Calculated properties

crystal & symmetry & theory & energy of mixing ΔE_mix (reference states: Mg₂HgZnSe₄ and Mg₂HgZnS₄, both in space group I4̄2m) [meV per atom] \\
\hline
ZnHgMg₂SeS₃ & #8 & HSEsol & 3.697 \\